Within LDA, HfV2C2 (Immm) is found to have an electronic DOS in a window of about ±0.2 eV centered on the Fermi energy of 0.333 states/eV per atom.
Within LAK, PtNi5Sn2 (I4/mmm) (remark: doubtful: the average over energy may be far from the value at the Fermi level itself, and can even change the other way) is found to have an electronic DOS in a window of about ±0.2 eV centered on the Fermi energy of 0.585 states/eV per atom.
Hf3TaN4 (Pmm2) (+2.25% uniaxial strain along [100]) was studied in HSE06, where its electronic DOS in a window of about ±0.2 eV centered on the Fermi energy equals 0.269 states/eV per atom.
Rh3Hg2Sb (P-3m1) was studied in PBEsol, where its electronic DOS in a window of about ±0.2 eV centered on the Fermi energy equals 0.718 states/eV per atom.
Au3AsTe4 (I-42m) (+0.75% biaxial strain in the (001) plane) was studied in HSE06, where its electronic DOS in a window of about ±0.2 eV centered on the Fermi energy equals 0.225 states/eV per atom, its energy difference ΔE with respect to the unstrained lattice equals 0.422 meV atom⁻¹ and its average in-plane stress (tensile positive) equals 0.326 GPa.
Ca2MgAl3 (R-3m) was studied in r2SCAN, where its electronic DOS in a window of about ±0.2 eV centered on the Fermi energy equals 0.507 states/eV per atom, its direction-averaged Drude plasma frequency equals 5.798 eV, its in-plane Drude plasma frequency equals 6.251 eV, its Drude plasma frequency for light polarized along c equals 4.765 eV, its direction-averaged resistivity scaling figure of merit (ρ_0λ) equals 11.75 10⁻¹⁶ Ω m² and its ρλ perpendicular to the c-axis equals 10.52 10⁻¹⁶ Ω m².
Within r²SCAN+SOC, BaCu4As2 (Cmmm) (pressure: 5 GPa) is found to have an electronic DOS in a window of about ±0.2 eV centered on the Fermi energy of 0.372 states/eV per atom.
Within PBEsol, Cu3AsS4 (P-43m) (+3% (111) biaxial strain, out-of-plane dimension fixed) is found to have an electronic DOS in a window of about ±0.2 eV centered on the Fermi energy of 0.415 states/eV per atom, an energy difference ΔE with respect to the unstrained lattice of 18.02 meV atom⁻¹ and an average in-plane stress (tensile positive) of 5.031 GPa.
Within HSEsol, Mo2Ti3Mn (R-3m) (remark: doubtful: the k-mesh, or the interpolation on it, may be too coarse) is found to have an electronic DOS in a window of about ±0.2 eV centered on the Fermi energy of 0.599 states/eV per atom.
Ba2RuAlO6 (Fm-3m) was studied in LDA (remark: not the ground state), where its electronic DOS in a window of about ±0.2 eV centered on the Fermi energy equals 0.480 states/eV per atom, its spin polarization ratio near the Fermi energy equals 10.42 % and its largest atomic spin magnetic moment equals 1.202 μB.
TaVGa2 (Amm2) was studied in MS-PBEl, where its electronic DOS in a window of about ±0.2 eV centered on the Fermi energy equals 0.328 states/eV per atom and its average v_F equals 3.609 10⁵ m/s.
Within r2SCAN, Ti4TaCo3 (P4/mmm) (uniaxial strain ∥ [110]: -0.8%) is found to have an electronic DOS in a window of about ±0.2 eV centered on the Fermi energy of 0.996 states/eV per atom, an energy difference ΔE with respect to the unstrained lattice of 0.447 meV atom⁻¹ and a uniaxial stress σ (positive in tension) of -1.116 GPa.
Experimentally, Au (Fm-3m) has a plasma energy of 9 eV (approximate, Drude plasma energy). Au (Fm-3m) was studied in MS0, where its electronic DOS in a window of about ±0.2 eV centered on the Fermi energy equals 0.280 states/eV per atom, its average v_F equals 13.52 10⁵ m/s, its direction-averaged Drude plasma frequency equals 9.027 eV and its direction-averaged resistivity scaling figure of merit (ρ_0λ) equals 8.281 10⁻¹⁶ Ω m².
YB2 (Cmcm) was studied in HSE12+SOC, where its electronic DOS in a window of about ±0.2 eV centered on the Fermi energy equals 0.248 states/eV per atom.
Within LDA, MgTiNi4 (F-43m) (at the lattice parameters of MgHfNi4) is found to have an electronic DOS in a window of about ±0.2 eV centered on the Fermi energy of 0.725 states/eV per atom.
Ti2NbSi2 (P4/mbm) was studied in HSE12s+SOC, where its electronic DOS in a window of about ±0.2 eV centered on the Fermi energy equals 0.359 states/eV per atom.
SnCdSeTe (Pm) (at the lattice parameters of SnGeSeTe) was studied in r2SCAN, where its electronic DOS in a window of about ±0.2 eV centered on the Fermi energy equals 0.166 states/eV per atom and its average v_F equals 6.369 10⁵ m/s.
Within rSCAN, WC-type TaC (P-6m2) (+2.25% shear strain between [11-20] and [1-100]) is found to have an electronic DOS in a window of about ±0.2 eV centered on the Fermi energy of 0.798 states/eV per atom and an average v_F of 3.758 10⁵ m/s.
Within LDA, NbAu2 (P6/mmm) is found to have an electronic DOS in a window of about ±0.2 eV centered on the Fermi energy of 0.305 states/eV per atom and an average v_F of 6.278 10⁵ m/s.
Sc3PtO (Pm-3m) was studied in HSE06, where its electronic DOS in a window of about ±0.2 eV centered on the Fermi energy equals 0.911 states/eV per atom.
Within PBEsol, VTa2 (P-3m1) (at the lattice parameters of VMo2) is found to have an electronic DOS in a window of about ±0.2 eV centered on the Fermi energy of 1.342 states/eV per atom, an average v_F of 3.521 10⁵ m/s, a direction-averaged Drude plasma frequency of 7.613 eV, an in-plane Drude plasma frequency of 7.454 eV, a Drude plasma frequency for light polarized along c of 7.923 eV and a direction-averaged resistivity scaling figure of merit (ρ_0λ) of 4.576 10⁻¹⁶ Ω m².
NbAg5 (P4/mmm) was studied in r²SCAN+rVV10, where its electronic DOS in a window of about ±0.2 eV centered on the Fermi energy equals 0.515 states/eV per atom.
Within LDA, SrPd3Au2 (P6/mmm) is found to have an electronic DOS in a window of about ±0.2 eV centered on the Fermi energy of 0.571 states/eV per atom.
IrCo2Al3 (Cmmm) was studied in optB86b-vdW, where its electronic DOS in a window of about ±0.2 eV centered on the Fermi energy equals 0.448 states/eV per atom.